Computed values

amorphous SiO$_2$ with 4.1 OH/nm², reaction O-H* + Ru(cymene)(chd) → O-Ru(chd)(cymene·H)* (Ru(cymene)(chd) = (1,3-cyclohexadiene)(p-cymene)ruthenium) at a full inhibitor layer of (dimethylamino)trimethylsilane (bound by SiMe3(NMe2) + H* → SiC3H9* + C2H7N; 2.8 per nm²), less one molecule per cell,, surface cell area 1.45 nm², p = 10 Pa
functional: transition-state theory on HSE06-D3(BJ)//r2SCAN+rVV10
remark: not checked against measurements; one patch of a glass that a learned potential made; the slab has a lower form; with estimated vibrations
decadic logarithm of the rate coefficient in s⁻¹ for reaction out of the adsorbed state at 250 °C: -12.7